First-principles data

1. monoclinic YKRb2F6: r²SCAN net magnetization 0.00 Bohr magnetons per atom